Computed values

PET-MAD (a learned potential) predicts that Si hopping along O-Si⁴⁺-O at a Si(110)/SiO2 interface, model C (around 4: Si-O-Si 129° and 130°) at -4.0% strain has an E_f (relative to the atom in c-Si) of 4.80 eV and a migration barrier of 0.823 eV.